PBE predicts that the (010) surface plane of hafnium orthosilicate [Cmmm, #65] (9.8 Å thick film) has an electron affinity of 5.8 eV.

PBE gives the (100) surface plane of ordered Cd0.2Zn0.8Se [I-4m2, #119] (8.1 Å thick film) an electron affinity of 3.7 eV.